Simulation summary

LaPd4Sn2 (100) (space group P42/mnm) (12.0 Å thick layer) was studied in DFT-HSE06, where its electronic DOS in a window of about ±0.2 eV centered on the Fermi energy equals 0.400 states/eV per atom.
Ag3Cu (10-10) (space group P63/mmc) (9.7 Å thick layer) was studied in DFT-r2SCAN, where its electronic DOS in a window of about ±0.2 eV centered on the Fermi energy equals 0.249 states/eV per atom.
AgInS2O8 (space group C2/m) was studied in DFT-PBEsol, where its θ_D from elastic constants equals 300.8 K.
Within DFT-PBEsol, a neutral vacancy on the gold sublattice (next to 1 Au and 2 Ge) in Ba2Au3Ge (space group Pmm2) (supercell of 24 atoms) is found to have an electronic DOS in a window of about ±0.4 eV centered on the Fermi energy of 0.560 states/eV per atom.
Within DFT-r2SCAN, WMo5N3 (space group P3m1) is found to have a lattice constant a of 2.879 Å and a lattice constant c of 15.01 Å.
CaCu2Al3 (space group P6/mmm) was studied in SCAN (remark: doubtful), where its electronic DOS in a window of about ±0.4 eV centered on the Fermi energy equals 0.299 states/eV per atom.
Within MACE-MPA-0 (machine-learned potential), V substituting for Mo in TiMoSi (space group Pnma) (1 in 8) is found to have a substitutional energy of 0.0 eV.
Within DFT-r2SCAN, NiAs-type TiSe (space group P63/mmc) is found to have a lattice constant a of 3.428 Å, a lattice constant c of 6.743 Å, a crystallographic density D_x of 6.139 g cm⁻³, a mean nearest-neighbor separation of 2.600 Å and a shortest interatomic distance of 2.600 Å. As measured, it has a = 3.572, c = 6.205 Å (NiAs type, 298 K).
A germanium dopant on a phosphorus site (site 3 of 3) in ordered In0.6Al0.4P0.6Sb0.4 (space group Cm) (1/9 substitution) was studied in DFT-HSE06, where its calculated widest DOS gap near the Fermi level E_F equals 0.973 eV and its calculated highest occupied to lowest unoccupied eigenvalue gap equals 0.000 eV.
Within RS-DDH, a phosphorus dopant on a sulfur site (site 1 of 3) in HfSnS3Se (space group Imm2) (1/12 substitution) (remark: doubtful) is found to have a net μ_spin per cell of 0.000 Bohr magnetons and a maximum local spin moment of 0.001 Bohr magnetons.
A neutral vacancy on the palladium sublattice (next to 12 Pd) in RhPd7 (space group Fm-3m) (supercell of 32 atoms) was studied in DFT-r2SCAN, where its electronic DOS in a window of about ±0.4 eV centered on the Fermi energy equals 1.615 states/eV per atom.
Within rVV10, a nanosheet of ordered HfVS2Te1.5Se0.5 (remark: doubtful) is found to have a work function Φ of 5.3 eV.
Within HISS, N substituting for C (next to 6 Nb) in TaNb2MoC2 (space group P3m1) (1 in 8) is found to have an electronic DOS in a window of about ±0.4 eV centered on the Fermi energy of 0.298 states/eV per atom.
CoCu6Al (11-20) (space group R-3m) (6.0 Å thick layer) was studied in DFT-HSE06, where its magnetic moment equals 0.2 μB/atom.
Within rev-vdW-DF2, RhAl3S6 (11-20) (space group R-3) (12.0 Å thick layer) is found to have an ionization potential of 6.2 eV.
A neutral Co vacancy (6-fold site) in Ti4Co7Ge6 (space group Im-3m) (34-atom cell, from the pure elements) was studied in DFT-PBEsol, where its formation enthalpy equals 2.1 eV.
An iridium dopant on a cobalt site in ZrCo4Au (space group F-43m) (1/16 substitution) was studied in DFT-PBEsol, where its electronic DOS in a window of about ±0.4 eV centered on the Fermi energy equals 1.251 states/eV per atom, its degree of spin polarisation around E_F equals -62.64 % and its maximum local spin moment equals 1.364 Bohr magnetons.
Within vdW-DF2, a neutral Cr-on-In antisite in a sheet of InCrS3 (20-atom cell, from the pure elements) (remark: doubtful: it includes the strain energy of another functional's geometry) is found to have a formation enthalpy of -0.3 eV.
Within optPBE-vdW, In5N3P2 (11-20) (space group R3m) (7.5 Å thick layer) is found to have a conduction band minimum below the vacuum level of 4.8 eV.
The (010) surface of Ti5Sb (space group Cmmm) (13.0 Å film) was studied in DFT-r2SCAN, where its work function Φ equals 4.4 eV.
The (100) surface of Mg2PtPd3 (space group Cmmm) (6.0 Å film) was studied in DFT-r2SCAN, where its work function Φ equals 4.5 eV.
Within DFT-r2SCAN, CdAl4As2P2S (space group Pm) is found to have a calculated energy band gap of 1.8 eV.
Within DFT-HSE06, Sc2Pd3Sn2 (space group R3m) is found to have an electronic DOS in a window of about ±0.2 eV centered on the Fermi energy of 0.522 states/eV per atom.
Within DFT-r2SCAN, Ta2VC2 (11-20) (space group R-3m) (7.7 Å thick layer) is found to have a mean nearest-neighbor separation of 2.047 Å, a film thickness measured between the outermost atomic centers of 6.137 Å and a shortest interatomic distance of 1.943 Å.